DFT results

Formula, Space group, Case, Functional, Remark, Surface energy [J/m^2]
VWPd₄, P4/mmm, "(110) face, 3.9 Å thick film", DFT-PBEsol, -, 2.34
RuIrCo₃, Imm2, "(010) face, 7.1 Å thick film", BEEF-vdW, doubtful: it includes the strain energy of another functional's geometry, 2.68
Ba2AuN, R-3m, "(11-20) surface, 14.0 Å film", MACE-MPA-0+D3(BJ) (machine-learned potential), -, 0.60
Pt₆Ni₅Al, C2/m, "(100) face, 6.5 Å thick film", PBEsol+SOC, -, 1.95